Calculated properties

DFT-r2SCAN gives LiNa₅TePo₂ (Imm2) a mean Li–neighbor distance (4 nearest neighbors) of 3.071 Å.